According to r2SCAN, the (100) surface of NpPd2Ge2 (I4/mmm) (4.1 Å film) (remark: doubtful: it includes the strain energy of another functional's geometry) has an E_surf of 1.21 J/m^2.
According to PBEsol, Fe2La3N3P2 (I4/mmm, tetragonal) has a formation energy per atom of -1.33 eV atom⁻¹.